DFT results

compound	space group	case	functional	unrelaxed formation energy E_f [eV]	Δμ_tot [Bohr magnetons]
Ge2Sb2Se5	P-3m1	neutral Se monovacancy, site 2d at 1/3 2/3 0.8, Se-rich	r2SCAN+rVV10	2.42	0.0